Computed values

formula  symmetry  system  theory  remark  mean electron effective mass [electron masses]
CsMgZn3P3  Pmm2  -  DFT-LDA  -  0.23
monoclinic IrPS3Se  C2/m, #12  -  rVV10  doubtful  0.78
rhombohedral AlSiTe  R-3m, #166  -  LDA+SOC  -  0.51
tetragonal Nb2FeNiSn2  I-42d, #122  -  r²SCAN  -  0.82
orthorhombic ordered In0.4Al0.6Sb  Imm2, #44  -  GGA-PBEsol  -  0.05
hexagonal Na3Sr3AsSb2  P-62m, #189  -  WC  -  0.12
trigonal Y2SSeH2  P-3m1, #164  -  r²SCAN+rVV10  -  0.30
monoclinic CdMgZn4O6  Cm, #8  -  DFT-LDA  -  0.14
monoclinic Y2SnTe4  C2/m, #12  -  GGA-PBEsol  -  0.26
Ga5As4Sb  I-4  -  r²SCAN  -  0.04
tetragonal AuInTe2  I-42m, #121  -  GGA-PBEsol  -  0.23
monoclinic MgSe  Cm, #8  -  MS1  -  0.23
monoclinic ordered Hf0.2Zr0.8Se2  C2/m, #12  -  r²SCAN+D3(BJ)-ATM  doubtful  0.52
rhombohedral RbNbCl6  R-3, #148  -  GGA-PBEsol  doubtful  1.77
Ga5BN6  P-62m  -  GLLB-SC  -  0.27
hexagonal TeAsCl  P6_3mc, #186  nanosheet, 2L  rVV10  -  0.26
monoclinic In2Ga2TeS5  Cm, #8  -  rev-vdW-DF2  -  0.15
Te2Se  P63mc  sheet, 2 layers  r²SCAN+D3(BJ)  -  0.10
HfSn2S4Se2  C2/m  sheet, 3 layers  HSE06+D3(BJ)  -  0.60
triclinic ordered In0.25Al0.75Sb  P1, #1  -  HSE  doubtful  0.20
Bi2Sb4Se3Te6  Cm  sheet, 1 layer  r²SCAN+D3(BJ)-ATM  -  0.11
La2C2N4ClF  Pm  -  GGA-PBEsol  -  2.19
Zn5In2Te6Se2  Cm  -  GGA-PBEsol  -  0.10
CuAgCdI4  C2  -  HLE16  -  0.61
monoclinic TiGeN2O  Cc, #9  -  GGA-PBEsol  doubtful  2.09
monoclinic Ti2PtS4Se2  Cm, #8  -  rev-vdW-DF2  doubtful: the gap is so narrow that the bands may be inverted  1.03
AgTaN2  I-42d  -  r²SCAN  -  0.42
SrMg3C8  Cm  -  r²SCAN+D4  -  0.52
orthorhombic RaAg2SnS4  I222, #23  -  r²SCAN  -  0.31
Li2PbS2Se  Cmc21  -  HSE  doubtful  0.77
rhombohedral H3OBr  R3m, #160  nanosheet, 3L  r²SCAN+rVV10  -  0.46
InSiTe3  P-31m  -  r²SCAN+D4  -  0.29